Calculations on Be₁₂Sb₄O₂₁ (P31m) with DFT-r2SCAN yield a volume of 9.2 Å3/atom.